* amorphous In-Ga-Zn oxide (In:Ga:Zn = 2:2:1), O atom (bonded to 2 In and 2 Ga; 3.47 Å from the defect) at interstitial H (charge -1; as H on metal; nearest metals In at 1.8 Å, In at 2.1 Å, Ga at 3.3 Å, Zn at 3.4 Å and In at 3.6 Å): LAK on r2SCAN geometries (remark: such values missed their lab check; a learned potential made the glass; usually not the lowest form at this charge; the sign means little, as η is near 1) ¹⁷O C_Q -2.37 MHz
* HfSi(111) slab in Pnma, no. 62, outer planes as cut: Si/Hf/Hf/Si at depths of 0.0/0.3/0.6/0.9 Å, axes: 6.9 × 3.8 × 5.2 Å: r2SCAN+rVV10//rev-vdW-DF2 (remark: not checked against measurements) E_surf 2.5 J/m²
* TaReSi in P-62m, r2SCAN structure: r2SCAN + Boltzmann transport with a constant mean free path (remark: this method missed its lab check; the mean Hall coefficient's sign depends on the scattering that is assumed; may not be converged; the bands' parts of the mean Hall coefficient nearly cancel, so unequal scattering could change even its sign) ordinary Hall coefficient R0 at 295 K in a weak field parallel to a (negative for electron-like carriers) 0.962 ×10⁻¹⁰ m³/C, RH (ordinary, B → 0, B ∥ c, T = 295 K, negative if electron-like) 0.053 ×10⁻¹⁰ m³/C, 295 K ordinary Hall coeff. (low field, avg. over directions, − for electrons, + for holes) 0.659 ×10⁻¹⁰ m³/C
* a 2-atom Co cluster on monolayer WS2, unreacted with the surface: r2SCAN+rVV10 (remark: this method missed its lab check; rests on an intact structure that is metastable against reacting with the surface) energy of the heaped or upright form less the flat-lying form 0.50 eV
* extra In atom in porous OSG (SiCOH) with CH3:Si = 2:3, for q = 0, averaged over cells with only the lowest-energy site of each counted: r2SCAN+rVV10 on r2SCAN geometries (remark: not checked against measurements; the glass is a bond-switching model) incorporation energy with respect to bulk In 2.00 eV, solution energy referenced to the isolated In atom -0.64 eV
* amorphous InGaZnO4 cooled from the melt at 270 K/ps, O atom (bonded to 2 In and 1 Ga; 2.97 Å from the defect) at interstitial H (charge -1; as a hydroxyl; nearest metals Ga at 2.3 Å, Ga at 2.6 Å, In at 2.9 Å, Ga at 2.9 Å and Zn at 3.0 Å): HSE06 on r2SCAN geometries (remark: such values missed their lab check; a learned potential made the glass; metals trap two of the electrons, and in HSE06 such forms are almost never as stable as charge +1; includes a lasting rearrangement of the glass) ¹⁷O C_Q 5.66 MHz
* beta-Si3N4 in P63/m, As on N's site, charge -3, spin 1/2, on the N site with 3 Si at a mean 1.74 Å, about C1 symmetry, nucleus: Si with 3 N at 1.78 to 1.84 Å and 1 As at 2.33 Å, 2.33 Å from the atom with the most spin: r2SCAN on HSE06 geometries (remark: this charge is never the stable one; the isotropic part lacks core polarization) ²⁹Si a_iso -256 MHz, ²⁹Si anisotropic HFCC A_aniso (A∥ = A_iso + 2A_aniso) -18.1 MHz
* initially bare GaAs(110), after adsorbing 8.9 HF per nm², 1.35 nm² cell: r2SCAN+rVV10 (remark: from a provisional projection) baseline mean ICOHP per surviving Ga–As back bond, prior to modification, surface Ga that goes on to bond 1 added F -5.45 eV, average Ga-As back-bond ICOHP after surface modification (unbroken bonds, surface Ga with 1 added F) -5.22 eV
* Pca2₁ ZrO2 with Ga on 3.12% and Ta on 3.12% of the cation sites, 0 GPa, Zr30GaTaO64 quasirandom supercell, single configuration: DFT-LDA (remark: not checked against measurements) calculated energy gap (counting any defect levels) 3.6 eV
* gaseous RhCl2Br, name: bromodichlororhodium: B2GP-PLYP-D3(BJ)//ωB97X-D3(BJ) (remark: not checked against measurements; a ground state's spin is unsure) ionization energy without geometry relaxation 9.54 eV, adiabatic ionization energy 9.46 eV, adiabatic electron affinity 3.88 eV
* Ir4/Rh(111), unreacted adsorbed state: r2SCAN+rVV10 (remark: this method missed its lab check; the slab's magnetism may be an artefact) energy of the heaped or upright form less the flat-lying form 0.92 eV
* α-quartz O2Si, Sc-for-Si substitution, charge +1, spin 1, about C1 symmetry, nucleus: O with 2 Si at 1.61 Å, 2.57 Å from the atom with the most spin: r2SCAN on HSE06 geometries (remark: a lower, rearranged state exists) ¹⁷O CQ -5.06 MHz, spin-up minus spin-down electron count in the atom's Voronoi cell 0.035 electrons